Crystal & Space group & Case & Functional & Result \\
\hline
Cu$_{4}$IrY$_{5}$ & P4/mmm & Ir-193 Moessbauer spectrometry & r²SCAN & Ir IS vs. Ir metal 1.64 mm/s \\
Cu$_{2}$SrSiSe$_{4}$ & I222 & - & r²SCAN & average Bader charge of Sr 1.56 e; average Bader charge of Cu 0.35 e; average Bader charge of Si 2.19 e; average Bader charge of Se -1.11 e \\
Rh$_{4}$YLa & F$\bar{4}$3m & - & r²SCAN & shear modulus 52.7 GPa; Young's modulus (Y) 142 GPa; Poisson's ratio σ 0.35; density 9.74 g/cc; bulk modulus (K) 154 GPa; universal anisotropy index (5G_V/G$_{R}$ + K$_{V}$/K$_{R}$ − 6) 0.46 \\
tetragonal spinel Cu$_{2}$GeO$_{4}$ & - & - & r²SCAN & average electron effective mass 9.60 m₀ \\
TaZr$_{2}$Y$_{3}$N$_{6}$ & C2/m & - & r²SCAN & interband imaginary permittivity ε″ at 3 eV 2.1; interband imaginary permittivity ε″ at 5 eV 3.4 \\
CuNbSi & I4/mmm & - & r²SCAN & 4d-projected electron count per Nb site in the occupied bands 4.5; mean energy of the filled niobium 4d states measured from the Fermi level -2.86 eV; 3d-projected electron count per Cu site in the occupied bands 9.7; mean energy of the filled copper 3d states measured from the Fermi level -4.18 eV; 3p-projected electron count per Si site in the occupied bands 3.0; mean energy of the filled silicon 3p states measured from the Fermi level -4.31 eV \\
Co$_{9}$Ta$_{2}$Hf & R$\bar{3}$m & - & r²SCAN & Fermi-level DOS including spin-orbit effects 1.18 per eV per atom; atomization energy per atom with SOC 5.32 eV per atom \\
NH$_{4}$CuPO$_{4}$·H$_{2}$O & Pmn2$_{1}$ & - & r2SCAN+U+rVV10 & depth of the opposite-spin VBM below the overall VBM 0.41 eV; energy of the other spin channel's band edge above the conduction band minimum 2.65 eV \\